Relaxed structures from a DFT study of Y on Al's site at the perfect basal screw dislocation in AlN (P63mc)

They can include metastable forms and reference structures, such as a clean host or a free molecule. Learned potentials proposed many of the starting structures, and made any amorphous part.

The defect in the dipole's cell (Al287N288Y, charge +1, net moment 1 μB), relaxed in r2SCAN:
576
Lattice="16.2484 -14.9327 1.5532 16.1962 14.9327 -1.5536 0 0 12.4276" pbc="T T T"
N 22.72 7.203 -0.664
Al 10.132 7.767 -0.599
Al 20.929 7.782 -0.472
N 20.936 9.676 -0.453
Al 11.938 10.239 -0.456
N 20.942 4.698 -0.352
Al 11.943 5.287 -0.382
N 11.928 7.186 -0.438
N 17.331 7.179 -0.358
Al 15.536 7.767 -0.356
N 15.539 9.662 -0.363
Al 17.334 10.253 -0.357
N 15.542 4.69 -0.269
Al 17.333 5.284 -0.276
N 17.331 12.149 -0.292
Al 15.541 12.734 -0.272
N 11.926 2.196 -0.155
Al 20.927 2.799 -0.193
N 17.321 2.196 -0.09
Al 15.53 2.792 -0.115
N 15.553 -0.296 0.131
Al 17.337 0.297 0.113
Al 29.112 2.788 0.127
N 20.929 -0.317 0.197
Al 11.955 0.294 0.166
Al 22.687 0.274 0.212
N 25.662 2.033 0.224
N 3.781 2.202 0.175
N 17.345 -2.785 0.297
Al 15.552 -2.194 0.272
N 11.962 -2.793 0.36
Al 20.939 -2.214 0.39
N 10.197 -0.304 0.356
Al 10.175 -2.189 0.505
Al 7.445 2.794 0.513
N 10.165 -5.261 0.617
Al 22.754 -4.673 0.627
N 22.746 -2.761 0.598
N 7.441 4.692 0.578
Al 25.454 5.323 0.583
N 26.385 -5.258 0.928
Al 6.538 -4.672 0.935
N 9.214 7.181 0.937
Al 23.643 7.754 0.878
N 6.526 -2.772 0.96
Al 26.401 -2.221 1.022
N 23.66 4.873 0.993
Al 9.225 5.278 0.953
N 20.028 7.184 1.103
Al 12.839 7.767 1.123
N 12.842 9.664 1.105
Al 20.026 10.263 1.116
N 28.185 -2.789 1.184
Al 4.736 -2.196 1.17
N 26.427 -0.292 1.178
N 9.179 2.194 1.238
N 12.848 4.693 1.199
Al 20.028 5.288 1.202
N 14.633 7.18 1.198
Al 18.231 7.771 1.185
N 18.234 9.666 1.189
Al 14.64 10.246 1.19
Al 6.484 0.328 1.299
N 18.239 4.69 1.286
Al 14.64 5.282 1.266
N 14.638 12.143 1.265
Al 18.232 12.741 1.269
N 4.724 -0.299 1.367
N 31.787 -0.3 1.42
Al 1.131 0.299 1.449
Al 28.222 0.271 1.365
N 20.026 2.194 1.428
Al 12.838 2.797 1.383
Al 18.225 2.791 1.437
N 14.624 2.198 1.452
Y 23.776 2.699 1.458
N 14.685 -12.746 1.643
Al 18.251 -12.135 1.684
N 12.87 -0.298 1.734
N 18.245 -0.298 1.691
Al 14.647 0.297 1.665
Al 20.03 0.294 1.718
N 28.244 2.167 1.683
N 18.259 -10.236 1.83
Al 14.674 -9.652 1.835
N 14.655 -2.788 1.84
Al 18.244 -2.198 1.843
Al 4.687 2.809 1.771
N 12.88 -10.255 1.89
Al 20.05 -9.639 1.922
N 14.655 -7.759 1.907
Al 18.25 -7.166 1.926
N 18.251 -5.272 1.921
Al 14.655 -4.682 1.915
N 20.034 -2.799 1.938
Al 12.864 -2.193 1.886
Al 9.222 0.279 1.901
N 6.44 2.181 1.933
Al 26.539 2.795 1.871
N 20.048 -7.744 2.014
Al 12.863 -7.166 1.977
N 12.862 -5.277 1.996
Al 20.044 -4.691 1.994
N 23.697 -0.218 1.977
N 9.238 -2.776 2.102
N 26.383 4.658 2.075
Al 6.506 5.274 2.12
N 9.264 -7.729 2.157
Al 23.668 -7.166 2.233
N 23.675 -5.256 2.203
Al 9.247 -4.676 2.192
Al 23.661 -2.163 2.158
N 7.456 -5.269 2.464
Al 25.465 -4.672 2.462
N 25.452 -2.745 2.541
Al 7.456 -2.185 2.502
N 22.712 7.218 2.484
Al 10.131 7.769 2.505
N 10.157 4.691 2.553
Al 22.704 5.347 2.581
Al 20.918 7.791 2.642
N 3.825 -2.777 2.724
N 7.502 -0.29 2.709
Al 11.943 5.288 2.724
N 11.927 7.187 2.668
N 17.33 7.18 2.747
N 15.538 9.662 2.743
N 20.933 9.68 2.655
Al 11.935 10.242 2.651
Al 29.098 -2.207 2.771
Al 25.454 0.259 2.759
Al 10.153 2.803 2.779
N 15.539 4.69 2.835
N 20.934 4.695 2.767
Al 17.33 5.284 2.828
Al 15.535 7.767 2.75
Al 17.333 10.254 2.75
N 17.33 12.149 2.814
Al 15.54 12.734 2.836
N 29.102 -0.312 2.916
N 11.926 2.196 2.95
N 2.031 -0.294 2.979
Al 3.814 0.311 2.969
Al 30.89 0.286 2.992
N 17.314 2.196 3.011
Al 15.525 2.792 2.988
Al 20.83 2.795 3.011
N 17.356 -12.736 3.215
Al 15.575 -12.145 3.22
N 15.55 -0.297 3.236
Al 17.334 0.296 3.22
N 22.502 2.074 3.165
N 20.899 -0.348 3.325
Al 11.955 0.294 3.272
N 3.781 2.202 3.282
N 25.408 2.176 3.307
Al 29.112 2.791 3.271
N 15.567 -10.248 3.374
Al 17.359 -9.649 3.391
N 17.344 -2.788 3.403
Al 15.551 -2.194 3.379
N 20.958 -10.224 3.475
Al 11.986 -9.644 3.473
N 11.955 -7.758 3.54
N 17.35 -7.755 3.471
Al 15.557 -7.165 3.462
N 15.555 -5.273 3.469
Al 17.348 -4.683 3.466
N 11.962 -2.794 3.467
Al 20.925 -2.228 3.503
N 10.198 -0.304 3.462
Al 22.659 0.249 3.478
Al 20.958 -7.165 3.585
N 20.962 -5.263 3.567
Al 11.96 -4.683 3.558
Al 10.176 -2.188 3.61
Al 7.445 2.794 3.62
Al 10.164 -7.153 3.704
N 10.164 -5.264 3.734
Al 22.753 -4.669 3.731
N 22.742 -2.757 3.701
N 7.441 4.691 3.684
Al 25.436 5.266 3.701
N 22.752 -7.756 3.76
N 26.381 -5.258 4.029
Al 6.537 -4.67 4.039
N 9.214 7.181 4.043
Al 23.644 7.789 3.997
N 6.526 -2.771 4.067
N 23.655 4.645 4.103
Al 9.225 5.277 4.058
Al 26.398 -2.198 4.152
N 20.02 7.188 4.213
Al 12.839 7.766 4.229
N 12.841 9.661 4.211
Al 20.027 10.261 4.226
N 28.182 -2.795 4.293
Al 4.736 -2.196 4.277
N 26.414 -0.307 4.296
N 9.179 2.194 4.344
N 12.847 4.693 4.304
Al 20.012 5.298 4.316
N 14.633 7.179 4.304
Al 18.225 7.773 4.294
N 18.233 9.667 4.296
Al 14.637 10.247 4.296
Al 6.485 0.329 4.406
N 18.224 4.695 4.395
Al 14.638 5.282 4.372
N 14.636 12.143 4.371
Al 18.233 12.74 4.375
N 4.724 -0.299 4.474
N 31.787 -0.301 4.528
Al 28.187 0.28 4.48
Al 12.836 2.797 4.489
Al 23.587 2.751 4.453
Al 1.129 0.299 4.557
N 14.622 2.198 4.558
N 19.931 2.184 4.573
Al 18.174 2.796 4.562
N 14.681 -12.746 4.761
Al 18.251 -12.135 4.794
N 12.868 -0.299 4.841
N 18.222 -0.308 4.806
Al 14.645 0.296 4.772
Al 19.997 0.29 4.831
N 28.15 2.185 4.778
N 18.259 -10.237 4.938
Al 14.674 -9.65 4.944
N 14.654 -2.789 4.947
Al 4.688 2.809 4.878
Al 26.379 2.794 4.926
N 12.879 -10.252 5
Al 20.05 -9.64 5.028
N 14.657 -7.758 5.015
Al 18.25 -7.166 5.033
N 18.249 -5.272 5.028
Al 14.656 -4.683 5.023
Al 12.863 -2.194 4.993
Al 18.237 -2.204 4.954
Al 9.222 0.279 5.007
N 6.441 2.182 5.04
N 20.047 -7.746 5.12
Al 12.865 -7.165 5.087
N 12.863 -5.277 5.104
Al 20.043 -4.692 5.107
N 20.03 -2.799 5.059
N 23.705 -0.297 5.105
N 9.239 -2.771 5.21
N 26.381 4.671 5.191
Al 6.506 5.272 5.226
N 9.234 -7.77 5.265
Al 23.667 -7.167 5.339
N 23.672 -5.259 5.307
Al 9.25 -4.666 5.301
Al 23.668 -2.199 5.282
N 7.458 -5.252 5.575
Al 25.467 -4.682 5.571
Al 7.456 -2.183 5.608
N 22.726 7.17 5.568
Al 10.133 7.763 5.612
N 25.456 -2.777 5.656
N 10.156 4.69 5.66
Al 22.714 5.279 5.677
Al 20.93 7.775 5.746
N 3.826 -2.779 5.832
N 7.502 -0.289 5.816
Al 11.943 5.285 5.831
N 11.929 7.183 5.775
N 15.538 9.662 5.849
N 20.94 9.669 5.76
Al 11.936 10.24 5.756
Al 29.094 -2.203 5.873
Al 25.435 0.262 5.857
Al 10.152 2.803 5.886
N 15.534 4.691 5.944
N 20.925 4.695 5.867
Al 17.323 5.288 5.939
N 17.327 7.182 5.856
Al 15.533 7.768 5.857
Al 17.333 10.254 5.857
N 17.331 12.149 5.92
Al 15.541 12.735 5.939
N 29.098 -0.305 6.015
N 22.607 2.16 6.019
N 2.033 -0.295 6.084
Al 3.815 0.312 6.075
Al 30.883 0.29 6.095
N 11.926 2.196 6.058
N 17.29 2.194 6.133
Al 15.51 2.793 6.102
Al 20.858 2.795 6.067
N 17.354 -12.736 6.324
Al 15.573 -12.143 6.333
N 15.542 -0.299 6.347
Al 17.323 0.295 6.332
N 20.925 -0.316 6.428
Al 11.955 0.294 6.379
N 3.782 2.203 6.389
N 25.363 2.19 6.443
Al 29.067 2.789 6.355
N 15.567 -10.247 6.482
Al 17.359 -9.648 6.499
N 17.34 -2.789 6.514
Al 15.548 -2.196 6.487
Al 22.686 0.303 6.537
N 20.958 -10.225 6.582
Al 11.973 -9.65 6.583
N 11.952 -7.759 6.643
N 17.35 -7.754 6.578
Al 15.557 -7.166 6.571
N 15.554 -5.273 6.577
Al 17.347 -4.684 6.575
N 11.959 -2.797 6.574
Al 20.938 -2.212 6.61
N 10.197 -0.302 6.569
Al 20.956 -7.169 6.693
N 20.959 -5.271 6.676
Al 11.958 -4.687 6.665
Al 10.175 -2.187 6.719
Al 7.445 2.794 6.727
Al 10.157 -7.169 6.805
N 10.161 -5.274 6.835
Al 22.75 -4.681 6.839
N 22.736 -2.779 6.816
N 7.441 4.691 6.792
Al 25.444 5.272 6.805
N 22.752 -7.759 6.867
N 26.385 -5.269 7.137
Al 23.643 7.77 7.094
Al 6.536 -4.662 7.15
N 6.525 -2.767 7.175
Al 26.398 -2.201 7.25
N 23.664 4.681 7.214
Al 9.226 5.275 7.166
N 9.215 7.177 7.151
N 20.023 7.185 7.317
Al 12.839 7.764 7.335
N 12.844 9.658 7.316
Al 20.029 10.257 7.331
N 28.184 -2.797 7.398
Al 4.735 -2.193 7.385
N 26.418 -0.307 7.389
Al 23.64 2.788 7.379
N 12.846 4.692 7.413
Al 20.015 5.294 7.419
N 14.633 7.179 7.412
Al 18.228 7.772 7.4
N 18.234 9.666 7.403
Al 14.64 10.246 7.402
Al 6.485 0.329 7.513
N 9.179 2.195 7.452
N 18.227 4.694 7.5
Al 14.637 5.283 7.482
N 14.642 12.141 7.476
Al 18.233 12.739 7.482
N 4.724 -0.298 7.582
N 31.79 -0.3 7.628
Al 28.188 0.279 7.581
N 19.968 2.19 7.65
Al 12.832 2.797 7.6
Al 1.131 0.299 7.66
N 14.616 2.197 7.672
Al 18.193 2.794 7.659
N 14.655 -12.741 7.859
Al 18.253 -12.135 7.899
N 12.865 -0.301 7.949
N 18.232 -0.302 7.909
Al 14.641 0.296 7.882
Al 20.009 0.299 7.931
N 28.149 2.181 7.886
N 18.259 -10.237 8.044
Al 4.688 2.81 7.985
Al 26.381 2.795 8.03
N 12.874 -10.252 8.106
Al 14.668 -9.652 8.05
Al 20.05 -9.641 8.136
N 14.654 -7.759 8.121
Al 18.251 -7.165 8.141
N 18.25 -5.271 8.136
Al 14.654 -4.683 8.13
N 14.652 -2.79 8.056
Al 12.861 -2.196 8.101
Al 18.24 -2.201 8.06
Al 9.223 0.281 8.115
N 6.441 2.182 8.147
N 20.046 -7.748 8.228
Al 12.861 -7.166 8.191
N 12.861 -5.277 8.21
Al 20.044 -4.687 8.212
N 20.033 -2.791 8.162
N 23.715 -0.298 8.187
N 9.238 -2.776 8.316
N 26.382 4.671 8.302
Al 6.507 5.273 8.335
N 9.239 -7.765 8.374
Al 23.668 -7.173 8.445
N 23.675 -5.269 8.413
Al 9.248 -4.675 8.405
Al 23.668 -2.2 8.378
N 7.455 -5.264 8.675
Al 25.468 -4.688 8.673
Al 7.457 -2.182 8.716
N 22.727 7.176 8.671
Al 10.134 7.763 8.719
N 25.456 -2.783 8.757
N 10.157 4.691 8.768
Al 22.72 5.284 8.774
N 3.826 -2.782 8.938
N 7.503 -0.288 8.923
Al 25.446 0.255 8.942
Al 11.943 5.286 8.94
N 11.93 7.184 8.883
Al 20.932 7.773 8.853
N 20.94 9.669 8.868
Al 11.942 10.235 8.862
Al 29.102 -2.207 8.974
N 22.647 2.173 9
Al 10.152 2.804 8.995
N 20.93 4.702 8.97
Al 17.328 5.286 9.046
N 17.329 7.181 8.962
Al 15.535 7.767 8.964
N 15.539 9.662 8.957
Al 17.334 10.254 8.964
N 17.332 12.149 9.028
Al 15.542 12.734 9.046
N 29.113 -0.311 9.112
Al 20.889 2.804 9.143
N 15.538 4.69 9.051
N 2.032 -0.295 9.19
Al 3.814 0.313 9.182
Al 30.893 0.289 9.196
N 11.925 2.196 9.167
N 17.306 2.196 9.235
Al 15.52 2.792 9.208
N 17.353 -12.736 9.425
Al 15.57 -12.142 9.426
Al 17.329 0.298 9.435
Al 29.095 2.79 9.441
N 15.547 -0.297 9.452
N 20.939 -0.308 9.527
Al 11.954 0.294 9.487
N 3.781 2.203 9.495
N 15.566 -10.246 9.586
Al 17.358 -9.647 9.604
N 17.342 -2.787 9.62
Al 15.549 -2.195 9.593
Al 22.696 0.323 9.6
N 25.4 2.178 9.58
N 20.959 -10.224 9.689
Al 11.972 -9.65 9.688
N 17.35 -7.754 9.685
Al 15.556 -7.166 9.676
N 15.555 -5.273 9.683
Al 17.348 -4.682 9.681
N 11.96 -2.797 9.682
Al 20.944 -2.208 9.712
N 10.197 -0.303 9.676
N 11.953 -7.758 9.751
Al 20.956 -7.17 9.798
N 20.959 -5.272 9.78
Al 11.958 -4.688 9.772
Al 10.175 -2.188 9.824
Al 7.445 2.794 9.835
Al 10.158 -7.168 9.913
N 10.161 -5.273 9.942
Al 22.75 -4.687 9.94
N 22.737 -2.788 9.913
N 7.441 4.692 9.899
Al 25.443 5.269 9.91
N 22.753 -7.757 9.976
N 26.388 -5.267 10.244
Al 23.645 7.779 10.194
Al 6.537 -4.666 10.254
N 6.525 -2.769 10.28
Al 26.412 -2.221 10.338
N 23.663 4.688 10.312
Al 9.226 5.278 10.274
N 9.215 7.182 10.259
Al 23.651 2.796 10.398
N 20.023 7.185 10.423
Al 12.84 7.765 10.444
N 12.843 9.661 10.427
Al 20.029 10.259 10.437
N 28.196 -2.803 10.502
Al 4.735 -2.195 10.491
N 26.451 -0.332 10.465
N 12.848 4.693 10.521
Al 20.022 5.292 10.524
N 14.634 7.179 10.52
Al 18.229 7.771 10.506
N 18.234 9.666 10.51
Al 14.641 10.245 10.51
Al 6.484 0.329 10.62
N 9.178 2.194 10.56
N 18.233 4.694 10.606
Al 14.64 5.282 10.589
N 14.641 12.142 10.585
Al 18.233 12.74 10.589
N 4.723 -0.298 10.688
N 31.79 -0.3 10.736
Al 28.216 0.271 10.675
N 19.993 2.196 10.739
Al 12.837 2.797 10.707
Al 1.132 0.299 10.768
N 14.624 2.198 10.778
Al 18.211 2.796 10.76
N 14.674 -12.743 10.957
Al 18.251 -12.135 11.003
N 18.239 -0.3 11.011
Al 14.645 0.297 10.988
Al 20.016 0.305 11.027
N 28.221 2.171 10.976
N 18.259 -10.236 11.15
N 12.868 -0.299 11.056
Al 4.687 2.81 11.092
Al 26.473 2.767 11.083
N 12.877 -10.251 11.21
Al 14.67 -9.651 11.155
Al 20.05 -9.64 11.243
N 14.656 -7.758 11.228
Al 18.251 -7.164 11.247
N 18.252 -5.27 11.243
Al 14.655 -4.683 11.236
N 14.654 -2.789 11.162
Al 12.863 -2.194 11.207
Al 18.243 -2.199 11.164
Al 9.222 0.279 11.223
N 20.047 -7.747 11.335
Al 12.863 -7.168 11.297
N 12.862 -5.278 11.318
Al 20.046 -4.687 11.316
N 20.037 -2.791 11.263
N 23.739 -0.335 11.261
N 6.44 2.182 11.254
N 9.239 -2.771 11.421
N 26.376 4.644 11.412
Al 6.506 5.275 11.442
N 9.243 -7.766 11.485
N 23.676 -5.257 11.523
Al 9.25 -4.667 11.509
Al 23.674 -2.227 11.467
Al 23.668 -7.167 11.554
N 7.46 -5.257 11.779
Al 25.473 -4.687 11.781
Al 7.456 -2.184 11.823
N 25.469 -2.776 11.86
N 10.157 4.691 11.874
Al 22.725 5.311 11.872
N 3.826 -2.78 12.044
N 7.502 -0.289 12.03
Al 25.463 0.182 11.978
N 22.686 2.122 12.035
Al 29.103 -2.209 12.081
Al 10.152 2.803 12.101
N 29.11 -0.312 12.226
N 2.031 -0.295 12.299
Al 3.814 0.312 12.289
Al 30.896 0.288 12.306
N 17.356 -12.736 12.532
Al 15.575 -12.144 12.532
N 15.567 -10.247 12.692
Al 17.359 -9.648 12.711
N 20.959 -10.224 12.796
Al 11.976 -9.655 12.795
N 17.35 -7.754 12.791
Al 15.557 -7.165 12.783
N 15.555 -5.272 12.79
Al 17.349 -4.681 12.787
N 11.953 -7.763 12.857
Al 20.958 -7.166 12.905
N 20.964 -5.266 12.886
Al 11.961 -4.681 12.878
Al 10.166 -7.149 13.013
N 22.753 -7.755 13.082
